DFT results

Q: What does DD-PBE0 on HSE06 geometries give for the Ge–vacancy pair (GeSi–VSi) in diamond cubic elemental silicon (charge +1, spin 1/2, about Cs symmetry, nucleus: Si with 4 Si at 2.35 to 2.36 Å, 3.84 Å from the atom with the most spin) (remark: sensitive to the k-mesh)?
A: The spin-up minus spin-down electron count in the atom's Voronoi cell is 0.037 electrons.